CsRbH$_{2}$S$_{2}$ (Pm); HSE06; computed band gap: 4.14 eV
ScRuP (P-62m); HSE06; computed band gap: 0.00 eV
Sr$_{3}$AlO$_{4}$F (I4/mcm); r²SCAN; computed band gap: 5.05 eV
RaTe$_{3}$ (P-42$_{1}$m); r²SCAN; computed band gap: 1.16 eV